Simulation summary

We ran MACE-MPA-0 (machine-learned potential) on CoNiGeSi [Pm] and found that its frequency of the lowest Γ-point optical mode (negative values denote imaginary frequencies) is 125.2 cm⁻¹.
We ran PET-OMat-S (machine-learned potential) on Nb5Ni [P4/mmm] and found that its frequency of the lowest Γ-point optical mode (negative values denote imaginary frequencies) is 58.91 cm⁻¹.
When M-carbon (C) [C2/m] is calculated with PBEsol, the frequency of the lowest Γ-point optical mode (negative values denote imaginary frequencies) is 474.4 cm⁻¹.
When C5H6O2 [P21/c] (at 1.5 GPa) is calculated with r2SCAN+D3(BJ), the frequency of the lowest Γ-point optical mode (negative values denote imaginary frequencies) is 48.79 cm⁻¹.
We ran SevenNet-l3i5 (machine-learned potential) on CrFe₅Pt [R3m] and found that its frequency of the lowest Γ-point optical mode (negative values denote imaginary frequencies) is 41.72 cm⁻¹.
We ran HSE06 on Pd₅S [C2/m] and found that its frequency of the lowest Γ-point optical mode (negative values denote imaginary frequencies) is -141.0 cm⁻¹.
We ran PBEsol on Ti₂FeAuCo₂Al₂ [P4̄m2] (remark: not the ground state) and found that its frequency of the lowest Γ-point optical mode (negative values denote imaginary frequencies) is 105.5 cm⁻¹.
When CH6F6N3As [R-3m] (at 3 GPa) is calculated with r2SCAN+D3(BJ), the frequency of the lowest Γ-point optical mode (negative values denote imaginary frequencies) is 76.91 cm⁻¹.